Q: What does r2SCAN+rVV10 give for CsLaMnS3 (Cmcm)?
A: The average QTAIM atomic volume of Cs is 38.6 Å3, the average QTAIM atomic volume of La is 21.1 Å3, the average QTAIM atomic volume of Mn is 13.7 Å3 and the average QTAIM atomic volume of S is 35.0 Å3.

Task: estimate the r²SCAN result for CaSbAsO6 (P-31c).
Answer: energy offset between the first and second valence bands 0.00 eV